First-principles data

r2SCAN run on Y3Sb5O12 [P4mm] finished: density = 5.88 g/cm³, energy above competing phases = 131 meV/atom, cohesive energy = 5.24 eV/atom
r2SCAN run on tetragonal Zr8N5 [P-4m2] finished: calculated band gap = 0.00 eV